Simulation summary

glassy InGaZnO4, Zn atom (bonded to 6 O; 3.81 Å from the defect) at an O vacancy (charge 0; the missing O was bonded to 2 Ga and 1 Zn; nearest metals Ga at 1.1 Å, Zn at 2.1 Å, Ga at 2.8 Å, Ga at 3.0 Å and Ga at 3.2 Å) by r2SCAN (remark: not checked against measurements; a learned potential made the glass; with the core hole its sign may differ) -> initial-state Zn 1s core-level binding energy shift relative to the Zn average in the defect-free film -0.52 eV, initial-state ΔBE(Zn 1s) vs. the same atom without the defect -0.03 eV